Simulation summary

Crystal & Space group & Functional & Magnitude of e²qQ/h at the Ta site [MHz] & Frequency of the uppermost Ta NQR line [MHz] & Silicon electric field gradient (V_zz) [×10²¹ V/m²] & Si-site field-gradient asymmetry parameter \\
\hline
CsTaSiSe5 & P-1 & r2SCAN+rVV10 & 608 & 128 & 1.75 & 0.79 \\